{"formula": "ZnTa2O6", "sg": "P42/mnm", "case": "Ni substituting for Zn, 1 in 4", "xc": "HSE06 hybrid DFT", "ΔE_sub [eV]": -0.08}
{"formula": "GaNi4Sc", "sg": "F-43m", "case": "Co(Ni), 1-in-16 replacement", "xc": "HSE06 hybrid DFT", "ΔE_sub [eV]": 1.03}
{"formula": "ordered Sn0.125Ge0.25Si0.625", "sg": "Pmm2", "case": "As(Ge) (site 2 of 2), 1-in-8 replacement", "xc": "MACE-MPA-0 (machine-learned potential)", "ΔE_sub [eV]": 0.10}
{"formula": "GeSi7C7Sn", "sg": "P3m1", "case": "Ga substituting for Si (site 4 of 7), 1 in 21", "xc": "r2SCAN-L", "remark": "doubtful: it includes the strain energy of another functional's geometry", "ΔE_sub [eV]": -1.00}
{"formula": "scheelite-type VYO4", "case": "In(V), 1-in-4 replacement", "xc": "SCAN+rVV10", "remark": "doubtful: it includes the strain energy of another functional's geometry", "ΔE_sub [eV]": 7.92}
{"formula": "Cu2HgSnS2Te2", "sg": "Fmm2", "case": "Zn substituting for Hg, 1 in 4", "xc": "AM05", "remark": "doubtful: it includes the strain energy of another functional's geometry", "ΔE_sub [eV]": -0.36}
{"formula": "ZrNiSi", "sg": "Imm2", "case": "Hf substituting for Zr (site 1 of 2), 1 in 8", "xc": "rev-vdW-DF2", "remark": "doubtful: it includes the strain energy of another functional's geometry", "ΔE_sub [eV]": 0.14}
{"formula": "V3Ba2O9", "sg": "P21", "case": "W(V) (site 2 of 3), 1-in-6 replacement", "xc": "r2SCAN+D3(BJ)-ATM", "ΔE_sub [eV]": 1.21}
{"formula": "Na2H4BO4Cl", "sg": "P4/nmm", "case": "Te substituting for Cl, 1 in 4", "xc": "r2SCAN-L", "remark": "doubtful: it includes the strain energy of another functional's geometry", "ΔE_sub [eV]": 4.19}
{"formula": "Al2InAg3Se6", "sg": "I-4", "case": "Pb(Al) (site 3 of 3), 1-in-4 replacement", "xc": "r2SCAN meta-GGA", "ΔE_sub [eV]": 2.21}
{"formula": "Mo3NbSe7Te", "sg": "P1", "case": "Al(Mo) (next to 5 Se and 1 Te), 1-in-6 replacement", "xc": "r2SCAN+D3(BJ)-ATM", "remark": "doubtful: it includes the strain energy of another functional's geometry", "ΔE_sub [eV]": 2.43}
{"formula": "HP2-SiS2", "case": "Cu(Si) (site 2 of 3), 1-in-12 replacement", "xc": "HSE06 hybrid DFT", "remark": "doubtful: it includes the strain energy of another functional's geometry", "ΔE_sub [eV]": 4.56}
{"formula": "AuSrSi", "sg": "P-3m1", "case": "Ca(Sr), 1-in-18 replacement", "xc": "DFT (PBEsol)", "ΔE_sub [eV]": 0.04}
{"formula": "Os2YbSi2", "sg": "I4/mmm", "case": "Ga(Si), 1-in-10 replacement", "xc": "PET-OMat-S (machine-learned potential)", "ΔE_sub [eV]": 1.37}
{"formula": "Al3InAsSb3", "sg": "P1", "case": "P(As), 1-in-4 replacement", "xc": "HSE06 hybrid DFT", "ΔE_sub [eV]": 0.04}
{"formula": "Ca2CuO3", "sg": "Immm", "case": "Sn substituting for Ca, 1 in 10", "xc": "AM05", "remark": "doubtful: it includes the strain energy of another functional's geometry", "ΔE_sub [eV]": 4.49}